DFT results

r²SCAN+rVV10//rev-vdW-DF2 run on ScCp2Cl adsorbed on Al/Sc-terminated Al3Sc(111) precovered with 3.4 CH3CH(CH2)CH3 per nm², 2.03 nm² cell (remark: the same calculation in rev-vdW-DF2 missed its lab check on clean surfaces) finished: ΔE_ads (negative for stable adsorption) = -0.58 eV
r²SCAN-D4//ωB97X-D3(BJ) run on the gas-phase protolysis SiI2(OCH3)2 + HI → SiI3OCH3 + CH3OH (remark: the same calculation in ωB97M-V missed its lab check on activation energies) finished: ΔH‡(298 K) relative to separated reactants on the singlet surface = 82.0 kJ/mol
r²SCAN run on Pd2Si (P-62m), dissolved Ti, rich limits set by the pure elements or spontaneous vacancies, ignoring other compounds (remark: not checked against measurements) finished: Pd-rich equilibrium activation enthalpy of interstitial diffusion, with its most stable site as the zero of energy = 4.04 eV, Si-rich equilibrium activation enthalpy of interstitial diffusion, with its most stable site as the zero of energy = 3.47 eV
r²SCAN+rVV10 run on α-cristobalite SiO2(101) with a single-silanol surface concentration of 4.9 × 10¹⁴ cm⁻², reaction In-O-H* + SiH3(NiPr2) → In-O-SiH3* + HNiPr2 (next cycle's ligand exchange; following O-H* + InMe3 → O-InMe2* + CH4 and then O-InMe2* + H2O → O-InMe(OH)* + CH4 and then O-InMe(OH)* + H2O → O-In(OH)2* + CH4; the grafted In is bonded to one O and one OH of the surface), 1.63 nm² cell (remark: this method missed its lab check on barriers; a barrierless path may exist; a lower path may exist; other bonds change too; the starting surface has a lower form) finished: backward activation energy from the adsorbed product complex = 1.56 eV, overall barrier for reaction and desorption, taken as the largest uphill energy difference from any earlier to any later state = 1.42 eV